* Cs2KCoH6 [Fm-3m]: r2SCAN meta-GGA lowest Γ-point phonon frequency excluding acoustic modes (imaginary reported as negative) 71.93 1/cm
* CsLiS [P4/nmm]: DFT (PBEsol) (remark: doubtful) hole effective mass m_h* harmonically averaged over directions 1.186 m0
* Na2HOBr [P21/m]: r²SCAN+D3(BJ) (remark: doubtful) hole effective mass m_h* harmonically averaged over directions 0.981 m0
* PbGe5 [Imm2]: HSE06 hybrid DFT density of electronic states g(E) within roughly 0.2 eV on either side of the Fermi level 0.020 states/eV per atom, polycrystalline shear modulus in the Voigt-Reuss-Hill approximation 42.43 GPa, E_VRH 102.8 GPa, Poisson's ratio (Voigt–Reuss–Hill average) 0.212, polycrystalline longitudinal sound velocity 4.335 km/s, shear sound speed (polycrystalline) 2.621 km/s